Simulation summary

PBEsol+DMFT run on LaMnSb2 (P4/nmm, No. 129) finished: computed band gap = 0.0 eV
PBEsol+SOC run on Ba3MnO6Sb2 (P-3m1, No. 164) finished: computed band gap = 0.0 eV
evGW0@PBEsol run on antipolar orthorhombic O2Zr, -1.6% biaxial strain in the (001) plane finished: computed band gap = 5.7 eV; vs experiment: O2Zr (phase not stated): band gap = 5.8 eV (gate oxide)
hybrid DFT (HSE06) run on Au4Mg3Zr2 (P-3m1, No. 164) finished: computed band gap = 0.0 eV